First-principles data

tetragonal NiFe2Mn2 (space group No. 107), uniaxial [001] strain of -0.5% by r2SCAN => volume per atom 13 A^3/atom
trigonal SnLiCsBr6 (space group No. 149) by r2SCAN => frequency of the highest optical mode at Γ in the computed cell 255.3 cm⁻¹
BaPdZn2Si (space group I4mm) by r2SCAN => mass per unit volume 6.481 g/cm³, mean NN distance 2.696 Å, unit cell dimension a 4.403 Å, lattice parameter c 10.64 Å, ⟨dNN⟩ (Pd site, 5-fold coordination) 2.635 Å
triclinic Hg6S2Te3Se (space group No. 1) by r2SCAN+D3(BJ)-ATM => volume per atom 31 A^3/atom
rhombohedral Tl3AsSe3 (space group No. 160), under 1.5 GPa by HSE06 => lowest zone-center optical phonon frequency (negative if imaginary) 17.31 cm⁻¹
monoclinic LiAuK2S2 (space group No. 12) by PBEsol => volume per atom 28 A^3/atom
Ba3NiO4 (space group R-3c) by r2SCAN => unit cell dimension a 7.825 Å, lattice parameter c 16.68 Å, mass per unit volume 6.021 g/cm³, mean NN distance 2.274 Å, shortest center-to-vertex distance in the Ni coordination polyhedron 1.816 Å, maximum first-shell Ni–neighbour separation r_max 1.816 Å
orthorhombic Li2SiO3 (space group No. 36) by PBEsol => calculated energy gap 5.2 eV
hexagonal MoMgN2 (space group No. 194), +3% equibiaxial strain in (0001), other strain components zero by PBEsol => E_strained − E_unstrained 35.32 meV per atom, mean biaxial stress (tension positive) 19.10 GPa
orthorhombic FeV2 (space group No. 63) by r2SCAN => ΘD (elastic) 537.3 K
cubic GaCu2Mn (space group No. 225) by r2SCAN => mean density of states in a window of roughly ±0.2 eV centred on EF 0.303 states/eV per atom, average vF 8.417 10⁵ m/s, spin polarization ratio near the Fermi energy -9.79 %, largest on-site spin moment 3.927 μB
monoclinic Sr2N2H (space group No. 15) by PET-OMat-S (machine-learned potential) => volume per atom 18 A^3/atom
Cr4Ru (space group I4/m), +2% biaxial strain in the (001) plane, other dimensions held by r2SCAN => mean NN distance 2.498 Å, shortest center-to-vertex distance in the Cr coordination polyhedron 2.475 Å, maximum first-shell Cr–neighbour separation r_max 3.050 Å
tetragonal In6NbTiSc4 (space group No. 139) by optB86b-vdW (remark: doubtful: it includes the strain energy of another functional's geometry) => formation energy per atom -0.3 eV per atom
monoclinic CsHBrI (space group No. 6) by PET-MAD-S 1.6 (machine-learned potential) => G_VRH 4.52 GPa, Young's modulus (Voigt–Reuss–Hill average) 11.34 GPa, Poisson's ratio from the Hill-averaged bulk and shear moduli 0.255, speed of sound (longitudinal, polycrystalline) 2.041 km s⁻¹, polycrystalline transverse sound velocity 1.170 km s⁻¹, ΘD (elastic) 110.6 K
tetragonal Cd3BeS4 (space group No. 121), keeping the BeCd3Se4 lattice by r2SCAN => ε(0) 12
tetragonal Zn2AuCaGe (space group No. 107) by AM05 => mean density of states in a window of roughly ±0.2 eV centred on EF 0.331 states/eV per atom
La2ZnNiO6 (space group R-3) by r2SCAN => volume per atom 12 A^3/atom
cubic GaFeGe (space group No. 216) by rSCAN (remark: doubtful: a missing or small moment may come from starting with too little spin, or none) => mean density of states in a window of roughly ±0.2 eV centred on EF 0.844 states/eV per atom, average vF 4.240 10⁵ m/s
orthorhombic TiGe3O8 (space group No. 21) by LDA+U (remark: doubtful: it includes the strain energy of another functional's geometry) => ΔH_mix relative to TiO2 (I41/amd) and GeO2 (I41/amd) 14.34 meV per atom
rhombohedral Bi3Ga2AlRb3H3 (space group No. 146) by HISS+SOC (remark: doubtful: the gap is so narrow that the bands may be inverted) => mh* (harmonic average over directions) 0.040 m₀
AlB2-type CaSi2 (space group No. 191) by LDA => mean density of states in a window of roughly ±0.2 eV centred on EF 0.495 states/eV per atom, average vF 6.550 10⁵ m/s
trigonal FeSc5Te6 (space group No. 162) by rev-vdW-DF2 (remark: doubtful: it includes the strain energy of another functional's geometry) => formation energy per atom -1.0 eV per atom
orthorhombic ZnTi (space group No. 51), keeping the TiAl lattice by PBEsol => resistivity ρ at 300 K 41 μΩ cm